Simulation summary

Task: estimate the HSE result for the Sc_Si defect in beta-Si3N4 in P6_3/m.
Answer: shortest Sc–N bond length, q = 0 1.96 Å, Sc dopant offset from the lattice site at q = 0 0.14 Å, shortest Sc–N bond length, q = -1 1.97 Å, Sc dopant offset from the lattice site at q = -1 0.14 Å, shortest Sc–N bond length, q = -3 1.99 Å and Sc dopant offset from the lattice site at q = -3 0.31 Å